## monoclinic Ag3AuZn [Cm]
HSE06 results
calculated band gap: 0.0 eV

## tetragonal CuPt4 (110) surface [I4/m], film thickness 8.6 Å
HSE06 results
calculated band gap: 0.0 eV

## tetragonal Zn4CdS4Se (100) surface [I-4m2], film thickness 3.9 Å
HISS results
calculated band gap: 3.9 eV

## Nb2CN [P63/mmc]
PBEsol results
calculated band gap: 0.0 eV

## orthorhombic CaCs2I3Cl [Immm]
LAK results
calculated band gap: 4.5 eV

## monoclinic Pd2Pt5Fe5 (100) surface [C2/m], film thickness 12.1 Å
PBEsol results
calculated band gap: 0.0 eV

## Sc2S [P4/nmm], (110) surface, 10.2 Å film
r²SCAN results
calculated band gap: 0.0 eV

## orthorhombic Zn2CuAu [Pmmn]
r²SCAN+D3(BJ)-ATM results
calculated band gap: 0.0 eV

## monoclinic vanadium monoboride [P2_1/m]
MS-PBEl results
calculated band gap: 0.0 eV
measured: VB (Cmcm): band gap 0 eV (metallic, no gap)

## tetragonal rubidium trichloromanganate [P4/mbm]
HSE06 results
remark: not the ground state
calculated band gap: 3.6 eV

## orthorhombic Ti2BN (001) surface [Cmcm], film thickness 6.0 Å
HISS results
calculated band gap: 0.0 eV

## orthorhombic CuAuLa2 [Pmn2_1]
PBEsol results
calculated band gap: 0.0 eV